Q: What does ωB97M-V/SMD//B3LYP-D4 with 12 explicit outer waters give for the acid dissociation [NbO(OH)2(H2O)3]⁺ ⇌ [NbO(OH)3(H2O)2] + H⁺ in water (remark: this method missed its lab check; the method's mean absolute error on like measurements is 1.6 log units)?
A: The pKa value at 25 °C is 3.7 and the standard reaction free energy ΔG° at 25 °C is 21.3 kJ mol⁻¹.

Task: estimate the ωB97M-V/SMD//B3LYP-D4 with 12 explicit outer waters result for the aqueous equilibrium [Ru(HO2)(H2O)5]²⁺ ⇌ [Ru(HO2)(OH)(H2O)4]⁺ + H⁺ (ligand, in any protonation state: peroxide) (remark: this method missed its lab check; the method's mean absolute error on like measurements is 1.6 log units).
Answer: pKa value at 25 °C 4.8 and standard reaction free energy ΔG° at 25 °C 27.3 kJ mol⁻¹

Task: estimate the PBE0-D3(BJ)/SMD//B3LYP-D4 with 12 explicit outer waters result for the acid dissociation [Co(H2O2)(O2)(H2O)4]⁺ ⇌ [Co(HO2)(O2)(H2O)4] + H⁺ in water (ligand, in any protonation state: peroxide) (remark: the same calculation in ωB97M-V/SMD missed its lab check; the method's mean absolute error on like measurements is 2.2 log units; a ligand is largely a radical, so the oxidation state is only formal).
Answer: pKa value at 25 °C 5.1

Task: estimate the ωB97M-V/SMD//B3LYP-D4 with 12 explicit outer waters plus a DLPNO-CCSD(T) correction found without them result for the aqueous equilibrium [Ge(OH)4] + H2O ⇌ [Ge(OH)5]⁻ + H⁺ (remark: the same calculation in ωB97M-V/SMD missed its lab check; the method's mean absolute error on like measurements is 1.9 log units).
Answer: pKa value at 25 °C 10.8

Task: estimate the PBE0-D3(BJ)/SMD//B3LYP-D4 with no outer waters and a literature proton hydration energy result for the aqueous equilibrium [CaF(H2O)7]⁺ ⇌ [CaF(OH)(H2O)6] + H⁺ (remark: the same calculation in ωB97M-V/SMD missed its lab check; the method's mean absolute error on like measurements is 4.1 log units).
Answer: pKa value at 25 °C 17.5

Q: What does ωB97M-V/SMD//B3LYP-D4 with 12 explicit outer waters give for the dissociation of aqueous [Cu(C6H4O2)(H2O)2] into H⁺ and [Cu(C6H4O2)(OH)(H2O)]⁻ (ligand, in any protonation state: catecholate) (remark: this method missed its lab check; the method's mean absolute error on like measurements is 1.6 log units; a ligand is largely a radical, so the oxidation state is only formal)?
A: The pKa value at 25 °C is 2.8 and the standard reaction free energy ΔG° at 25 °C is 16.1 kJ mol⁻¹.

Task: estimate the r2SCAN-D4/SMD//B3LYP-D4 with no outer waters and a literature proton hydration energy result for the dissociation of aqueous [WO(C2O4)(OH)2(H2O)] into H⁺ and [WO2(C2O4)(OH)(H2O)]⁻ (ligand, in any protonation state: oxalate) (remark: the same calculation in ωB97M-V/SMD missed its lab check; the method's mean absolute error on like measurements is 4.0 log units).
Answer: pKa value at 25 °C -4.2

Task: estimate the ωB97M-V/C-PCM//B3LYP-D4 with no outer waters and a literature proton hydration energy result for the formation of [Ce(OH)2(H2O)5]⁺(aq) from [Ce(OH)(H2O)7]²⁺(aq) with release of H⁺ and H2O into solution (remark: the same calculation in ωB97M-V/SMD missed its lab check).
Answer: pKa value at 25 °C 8.8

Q: What does ωB97M-V/SMD//B3LYP-D4 with 12 explicit outer waters plus a DLPNO-CCSD(T) correction found without them give for the aqueous equilibrium [Al(H3SiO4)(H2O)5]²⁺ ⇌ [Al(H3SiO4)(OH)(H2O)4]⁺ + H⁺ (ligand, in any protonation state: silicate) (remark: the same calculation in ωB97M-V/SMD missed its lab check; the method's mean absolute error on like measurements is 1.9 log units)?
A: The pKa value at 25 °C is 5.2.

Task: estimate the PBE0-D3(BJ)/SMD//B3LYP-D4 with no outer waters and a literature proton hydration energy result for the aqueous equilibrium [Sb(OH)4(H2O)2]⁺ ⇌ [Sb(OH)5(H2O)] + H⁺ (remark: the same calculation in ωB97M-V/SMD missed its lab check; the method's mean absolute error on like measurements is 4.1 log units).
Answer: pKa value at 25 °C -3.9

Q: What does ωB97M-V/SMD//B3LYP-D4 with no outer waters and a literature proton hydration energy give for the aqueous equilibrium [Ta(C6H4O2)(OH)3(H2O)] ⇌ [TaO(C6H4O2)(OH)2(H2O)]⁻ + H⁺ (ligand, in any protonation state: catecholate) (remark: this method missed its lab check; the method's mean absolute error on like measurements is 4.1 log units)?
A: The pKa value at 25 °C is 3.9 and the standard reaction free energy ΔG° at 25 °C is 22.4 kJ mol⁻¹.

Q: What does ωB97M-V/C-PCM//B3LYP-D4 with no outer waters and a literature proton hydration energy give for the acid dissociation [Fe(OH)2(H2O)3] ⇌ [Fe(OH)3(H2O)]⁻ + H2O + H⁺ in aqueous solution (remark: the same calculation in ωB97M-V/SMD missed its lab check)?
A: The pKa value at 25 °C is 14.0.